First-principles data

Calculations on tetragonal AlPS4 (aluminium thiophosphate) in I-4 (+0.5% (001) biaxial strain) with DFT-HSE06 yield a calculated smallest direct gap of 3.828 eV.